Simulation summary

A15-type V3Ge, same cell size and shape as V3Si | LAK | mean density of states in a window of roughly ±0.2 eV centred on EF 1.107 states/eV per atom | spin polarization near the Fermi level -28.54 % | max. atomic spin moment ms 0.166 μB
NbMoCSi (space group P3m1), same cell size and shape as WMoCSi | GGA-PBEsol | mean density of states in a window of roughly ±0.2 eV centred on EF 0.705 states/eV per atom | avg. Fermi velocity vF 2.715 10⁵ m/s | polarization-averaged intraband plasma energy 3.736 eV | unscreened plasma energy in the basal plane 3.648 eV | ħω_p,c 3.906 eV | mean ρ0 × λ over crystal directions 10.70 10⁻¹⁶ Ω m²
HfSi2 (space group Cmcm), same cell size and shape as TiSi2 | vdW-DF-cx | mean density of states in a window of roughly ±0.2 eV centred on EF 0.181 states/eV per atom
MoVN2 (space group P-6m2) | LDA | mean density of states in a window of roughly ±0.2 eV centred on EF 0.384 states/eV per atom | avg. Fermi velocity vF 3.804 10⁵ m/s